Calculated properties

## monoclinic SrCaAuP (space group Cm)
DD-PBE0 results
calculated band gap: 0.93 eV

## (010)-oriented orthorhombic PuNiC2 surface (space group Amm2), t_film = 9.0 Å
HSE06 results
calculated band gap: 0.00 eV

## orthorhombic Sr2GeS4 (space group Fddd)
r²SCAN0 results
calculated band gap: 4.25 eV

## (010)-oriented orthorhombic Hf2ZrCoCu2Al3 surface (space group Amm2), t_film = 22.3 Å
HSE06 results
calculated band gap: 0.00 eV

## (100)-oriented tetragonal VRh8 surface (space group I4/mmm), t_film = 8.0 Å
PBEsol results
calculated band gap: 0.00 eV

## Rb2TeO2F4 (space group I4/m), (101) surface, 20.4 Å film
HSE06 results
calculated band gap: 5.39 eV

## monoclinic Sr2Pt2AlGa3Si2 (space group C2)
PBEsol results
calculated band gap: 0.00 eV

## (110)-oriented cubic LaNiBi surface (space group F-43m), t_film = 9.4 Å
BLYP results
calculated band gap: 0.27 eV